DFT results

Q: What does rev-vdW-DF2 give for the band of the N-C stretch of CH2 bonded to C and N (mixed with the N-C stretch of CH3 bonded to N; the higher in wavenumber of 2 such; one mode per cell) at the reacting site after the step O-H* + Hf(NEtMe)4 → O-Hf(NEtMe)3* + HNEtMe on α-cristobalite SiO2(101) with 4.9 single silanols per nm² (1.6 nm² cell) (remark: the product may have lower forms)?
A: The mean length of the stretching bonds is 1.465 Å.

Task: estimate the DFT (PBEsol) result for the band of the O-H stretch of hydrogen-bonded OH bonded to Ga (one mode per cell) at the reacting site after the step O-SnMe3* + H2O → O-SnMe2(OH)* + CH4 (earlier: SnMe4 binds at O-H and loses Me as CH4) on a-InGaZnO4 surface at a coverage of 6.9 OH/nm² (cell covering 1.2 square nanometres) (remark: one small patch, and a learned potential made the glass; another conformer than in r2SCAN+rVV10; the product may have lower forms).
Answer: mean length of the stretching bonds 1.001 Å

Q: What does DFT (PBEsol) give for the band of the Si-H stretch of SiH3 bonded to Si (the higher in wavenumber of 2 such; one mode per cell) at the reacting site after the step SiH3CH3(g) → SiH3* + CH3* (at two bonded surface atoms (bare Si and bare Si)) on Si(110) with adsorbed H covering the rest of the surface (cell covering 1.3 square nanometres) (remark: the product may have lower forms)?
A: The mean length of the stretching bonds is 1.496 Å.

Task: estimate the DFT (PBEsol) result for the band of the C-H stretch of CH3 bonded to three Mo (one mode per cell) at the reacting site after the step AlMe2(OiPr) → AlMe(OiPr)* + Me* on bare Mo(110) surface (cell covering 1.1 square nanometres) (remark: the product may have lower forms).
Answer: mean length of the stretching bonds 1.126 Å

Q: What does r2SCAN+rVV10 give for the band of the symmetric Hf-O stretch of OH bonded to two Hf (one mode per cell) at the reacting site after the step O-H* + MoOCl4 → O-MoOCl3* + HCl on hydroxylated (-111)-oriented monoclinic HfO2 surface with 2.3 × 10¹⁴ terminal and 2.3 × 10¹⁴ bridging OH per cm² (cell covering 1.3 square nanometres) (remark: other bonds also changed, which the equation doesn't show; the product may have lower forms)?
A: The mean length of the stretching bonds is 2.122 Å and the Cartesian force constant between the bond's two atoms (along the bond) is 6.1 eV/Å².

Task: estimate the rev-vdW-DF2 result for the band of the antisymmetric N-H stretch of NH2 bonded to Hf (2 modes per cell) at the reacting site before the step N-H* + N-Hf(NH2)3* → (N)2Hf(NH2)2* + NH3 (earlier: HfCl4 binds at N-H and loses Cl as HCl, then NH3 replaces the grafted group's Cl with NH2, releasing HCl (three times)) on AlN(10-10) with all Al on-top sites singly occupied by NH2 and all N on-top sites by H (cell covering 0.9 square nanometres).
Answer: mean length of the stretching bonds 1.022 Å

Task: estimate the r2SCAN+rVV10 result for the band of the symmetric N-C stretch of CH3 bonded to N (the lower in wavenumber of 2 such; one mode per cell) at the reacting site after the step N-H* + Hf(NMe2)4 → N-Hf(NMe2)3* + HNMe2 on Si3N4 (amorphous, surface NH2: 4.3 nm⁻², surface NH: 4.3 nm⁻²) (cell covering 1.2 square nanometres) (remark: one small patch, and a learned potential made the glass; the product may have lower forms).
Answer: mean length of the stretching bonds 1.480 Å and Cartesian force constant between the bond's two atoms (along the bond) 17.1 eV/Å²

Q: What does DFT (PBEsol) give for the band of the Ge-N stretch of N bonded to two C and Ge (one mode per cell) at the reacting site after the step Hf(NMe2)4 → Hf(NMe2)3* + NMe2* on bare Ge(100), with buckled dimers (p(2×2)) (1.3 nm² cell) (remark: another conformer than in r2SCAN+rVV10; the product may have lower forms)?
A: The mean length of the stretching bonds is 1.884 Å.

Task: estimate the DFT (PBEsol) result for the band of the antisymmetric C-H stretch of CH2 bonded to C and three Ru (one mode per cell) at the reacting site after the step ZnEt2 → ZnEt* + Et* on bare Ru(0001) surface (cell covering 1.0 square nanometres) (remark: the product may have lower forms).
Answer: mean length of the stretching bonds 1.186 Å

Q: What does r2SCAN+rVV10 give for the band of the antisymmetric C-H stretch of CH3 bonded to Si (6 modes per cell) at the reacting site after the step SiMe3(NMe2) → SiMe3* + NMe2* on bare InP(110) (cell covering 1.5 square nanometres) (remark: the product may have lower forms)?
A: The mean length of the stretching bonds is 1.095 Å and the Cartesian force constant between the bond's two atoms (along the bond) is 29.9 eV/Å².

Q: What does r2SCAN+rVV10 give for the band of the C-C stretch of CH bonded to two C and Ir (mixed with the bend of CH bonded to two C and Ir; the lower in wavenumber of 2 such; one mode per cell) at the reacting site after the step RuCp2 → Ru(C5H5)* + C5H5* on (2×2)-O/Ir(111), 0.25 ML in fcc hollow sites (cell covering 1.0 square nanometres) (remark: the product may have lower forms)?
A: The mean length of the stretching bonds is 1.474 Å, the Cartesian force constant between the bond's two atoms (along the bond) is 21.5 eV/Å² and the share of the named motion in the band is 46 %.

Q: What does DFT (PBEsol) give for the band of the O-H stretch of weakly hydrogen-bonded OH bonded to two Al (the lower in wavenumber of 2 such; 2 modes per cell) at the reacting site after the step Ru(chd)(CO)3 → Ru(chd)(CO)2* + CO (chd = 1,3-cyclohexadiene) on hydroxyl-terminated α-Al2O3(0001) (15.3 μ-OH/nm²) (cell covering 1.4 square nanometres) (remark: the product may have lower forms)?
A: The mean length of the stretching bonds is 0.976 Å.

Q: What does DFT (PBEsol) give for the band of the antisymmetric Pt-O stretch of O bonded to three Pt (2 modes per cell) at the reacting site after the step MoO2Cl2 → MoOCl2* + O* on bare Pt(111) (1.1 nm² cell) (remark: the product may have lower forms)?
A: The mean length of the stretching bonds is 2.033 Å.

Q: What does rev-vdW-DF2 give for the band of the symmetric Mo-O stretch of O bonded to Mo and two Ti (mixed with the Mo-O stretch of O bonded to Mo and Ti; one mode per cell) at the reacting site after the step MoO2Cl2 → MoO2Cl* + Cl* on bare rutile TiO2(110) (1.1 nm² cell) (remark: the product may have lower forms)?
A: The mean length of the stretching bonds is 1.918 Å.